Computed values

DFT-PBEsol run on CsFe2Se3 (space group Cmcm), (110) surface, 22.1 Å film finished: magnetization M = 0.17 Bohr magnetons per atom
DFT-HSE06 run on TiAu2Cu(110) surface (space group P4/mmm, no. 123), film thickness 8.4 Å finished: magnetization M = 0.28 Bohr magnetons per atom
DFT-PBEsol run on Cs2NaTiF6 (space group Fm-3m, no. 225) finished: magnetization M = 0.10 Bohr magnetons per atom
r²SCAN+SOC run on LaPrRh6B4 (space group P6/mmm, no. 191) finished: magnetization M = 0.17 Bohr magnetons per atom
rev-vdW-DF2 run on CoNiCu(100) surface (space group P4/nmm, no. 129), film thickness 6.2 Å finished: magnetization M = 0.76 Bohr magnetons per atom
DFT-PBEsol run on GdScGe (space group I4/mmm), (100) surface, 6.3 Å film finished: magnetization M = 2.64 Bohr magnetons per atom
r²SCAN+rVV10 run on La2NiTiO6 (space group R-3, no. 148) (remark: not the ground state) finished: magnetization M = 0.20 Bohr magnetons per atom
PBEsol+SOC run on MnNi3Ga2 (space group P-3m1, no. 164) finished: magnetization M = 0.64 Bohr magnetons per atom
DFT-r2SCAN run on Ag2MnCr2S6 (space group C2/m), (010) surface, 15.4 Å film finished: magnetization M = 0.82 Bohr magnetons per atom
DFT-HSE06 run on Ca2MnI6 (space group R-3, no. 148), 2D form, 2 ML finished: magnetization M = 0.56 Bohr magnetons per atom
HSE12 run on Nb5CrMn4 (space group P4/mmm), (110) surface, 6.4 Å film finished: magnetization M = 0.77 Bohr magnetons per atom
DFT-PBEsol run on PtPd4Ni4 (space group I4/mmm, no. 139) finished: magnetization M = 0.51 Bohr magnetons per atom